Simulation summary

formula  space group  case  method  remark  energy relative to the P3m1 order with 24% unlike pairs [meV/atom]
ScTi3Bi2P2  P-3m1  ordered, space group P3m1, 2% unlike pairs  DFT-HSE06  doubtful: it includes the strain energy of another functional's geometry  -12.67